Computed values

crystal; space group; functional; result
Cs1 F6 Rh1 Tl1; P312, no. 149; DFT (r2SCAN); "mean Bader basin volume (Cs) 38.5 Å³; mean Bader basin volume (Tl) 29.1 Å³; mean Bader basin volume (Rh) 10.9 Å³; mean Bader basin volume (F) 16.5 Å³"
Ce1 H1 P1 Tc1; P4/nmm, no. 129; DFT (r2SCAN); "mean Bader basin volume (Ce) 19.9 Å³; mean Bader basin volume (Tc) 15.6 Å³; mean Bader basin volume (P) 19.0 Å³; mean Bader basin volume (H) 8.5 Å³"
C16H17N3O4; P-1, no. 2; r2SCAN+rVV10; "mean Bader basin volume (C) 9.8 Å³; mean Bader basin volume (H) 5.9 Å³; mean Bader basin volume (O) 16.4 Å³; mean Bader basin volume (N) 11.1 Å³"
Ag2 Ga12 Mg5; C2/m, no. 12; DFT (r2SCAN); "mean Bader basin volume (Mg) 6.9 Å³; mean Bader basin volume (Ag) 20.4 Å³; mean Bader basin volume (Ga) 22.9 Å³"
CaPd2Zn3; Cmcm; DFT (r2SCAN); "mean Bader basin volume (Ca) 15.0 Å³; mean Bader basin volume (Pd) 21.5 Å³; mean Bader basin volume (Zn) 16.7 Å³"
Au7 Ca2 Zn1; P-4m2, no. 115; DFT (r2SCAN); "mean Bader basin volume (Ca) 13.8 Å³; mean Bader basin volume (Au) 23.8 Å³; mean Bader basin volume (Zn) 13.9 Å³"
Fe1 Mn3 Ti2; R-3m, no. 166; DFT (r2SCAN); "mean Bader basin volume (Ti) 10.8 Å³; mean Bader basin volume (Mn) 14.3 Å³; mean Bader basin volume (Fe) 14.8 Å³"
Rb2HgNpCl6; R3; r2SCAN+U; "mean Bader basin volume (Rb) 29.5 Å³; mean Bader basin volume (Hg) 48.0 Å³; mean Bader basin volume (Np) 18.4 Å³; mean Bader basin volume (Cl) 35.7 Å³"